[r2SCAN+rVV10] fluorinated monoclinic HfO2(-111) with a surface F density of 18.3 × 10¹⁴ cm⁻², surface F atom (bonded to Hf; 0.5 Å below the adsorbate-free surface's top heavy atom) beside intact adsorbed AsH3, surface coverage 0.76 nm⁻² (remark: the surface is metastable, as it has a lower form; a bond of the surface opens): bond length F-Hf = 1.91 Å